Simulation summary

calcium bismuth niobate(110) surface [Cmc2_1, #36] by r2SCAN => specific surface energy 0.93 J/m²
DyNiSn(100) surface [Pnma, #62], NSP calculation by r2SCAN => specific surface energy 1.38 J/m²
Ag2CuPTe4(100) surface [I-4, #82] by r2SCAN+rVV10 (remark: perhaps lowered by a distortion) => specific surface energy 0.46 J/m²
zinc tin nitride(010) surface [Pmc2_1, #26] by r2SCAN => specific surface energy 0.99 J/m²
CdWN2(0001) surface [P6_3/mmc, #194] by r2SCAN+rVV10 => specific surface energy 1.23 J/m²
MnFeB(001) surface [Fmmm, #69] by r2SCAN => specific surface energy 2.79 J/m²
zinc tungstate(010) surface [P2/c, #13] by r2SCAN+U+rVV10 => specific surface energy 0.70 J/m²
Cs2Cd2O3(010) surface [P2_1/c, #14] by r2SCAN => specific surface energy 0.45 J/m²
Rb2Pd3S4(001) surface [Fddd, #70] by r2SCAN => specific surface energy 0.10 J/m²
Cu2GaTe3 [Imm2], (011) surface by r2SCAN => specific surface energy 0.40 J/m²
Ba2AlGe2(111) surface [C2/m, #12] by r2SCAN => specific surface energy 0.17 J/m²
La3Pt8Ga3(110) surface [Pnnm, #58] by r2SCAN+rVV10 => specific surface energy 1.35 J/m²